Simulation summary

CaIr2Ge2 in I4/mmm
functional: HSE06
mean density of states in a window of roughly ±0.2 eV centred on E_F: 0.213 states/eV per atom

D022 VAl3, +0.5% biaxial strain in the (110) plane
functional: r2SCAN
calculated VBM–CBM gap: 0.00 eV

Zn2ZrO4 in Imma
functional: PET-MAD-S 1.6 (machine-learned potential)
lowest q = 0 optical phonon frequency ν_opt (minus sign if imaginary): 32.61 cm⁻¹
κ_l,avg (300 K): 3.850 W/(m·K)
average lattice thermal conductivity of the isotopically pure crystal at 300 K: 3.891 W/(m·K)

MgGePN in I212121
functional: r2SCAN
V/N: 16.1 Å^3/atom

In3Al2As5 in R3m
functional: HSE06
V/N: 26.2 Å^3/atom

orthorhombic SrCuO2, at 2.5 GPa
functional: r2SCAN
mean density of states in a window of roughly ±0.2 eV centred on E_F: 0.166 states/eV per atom

ordered Ba2BO3Br0.5Cl0.5 in P3m1
functional: HSE06
enthalpy of formation: -2.87 eV per atom

Fr2NaGaCl3F3 in Fmm2
functional: PBEsol
average high-frequency dielectric constant: 2.734
directionally averaged long-wavelength refractive index: 1.654